When the recoil ejection of HfCl2 from the surface of chlorine-modified reconstructed m-HfO$_2$(001), with O replaced by 2 Cl (2.8 per 100 Å²) (HfCl$_2$ kicked as a unit along the outward surface normal, shared ligands included, bound by 3 Hf-O and 2 Cl-Hf bonds, Hf 2.27 Å below the topmost atom, 1.06 nm² supercell, T = 0 K) is calculated with r²SCAN molecular dynamics (remark: not checked against measurements; may be off, as the trajectory didn't conserve energy well; a weaker kick sends it skimming sideways, and might free it in the end; the threshold for a recoil of one of its atoms alone could be quite different), the minimum recoil energy for the Hf to leave as HfCl$_2$O is 11.2 eV.
When the recoil ejection of Ge from the surface of (111)-oriented Ge slab with each top Ge atom singly terminated by H (surface-normal outward recoil, Ge with 4 Ge-Ge bonds to the surface, 2.34 Å below the topmost atom, lateral cell 1.25 nm², 0 K) is calculated with r²SCAN molecular dynamics (remark: this method missed its lab check on differences between elements' cohesive energies), the threshold recoil energy is 10.8 eV and the threshold recoil energy as a multiple of the removal energy without relaxation is 1.40.
We ran r²SCAN molecular dynamics on the recoil ejection of Cl from the surface of initially bare TiN(111), ending in Ti, then modified (N replaced by 3 Cl: 3.2 per nm²) (kick along the outward normal to the Cl atom, which has 3 Cl-Ti bonds to the surface and is outermost, 0.93 nm² cell at 0 K) (remark: not checked against measurements) and found that its threshold recoil energy is 4.84 eV and its threshold recoil energy as a multiple of the removal energy without relaxation is 1.03.